First-principles data

compound  system  functional  remark  shortest bond from adsorbate N to surface Ir [Å]  longest N-H bond length within the adsorbate [Å]
NH<sub>2</sub> on O/Ir(111) at an O precoverage of 9.7 atoms/nm²  1.03 nm² cell  rev-vdW-DF2  the layer rearranges into a higher form than its reference, and a lower one may exist; the search may have missed a lower arrangement of the layer  2.09  1.03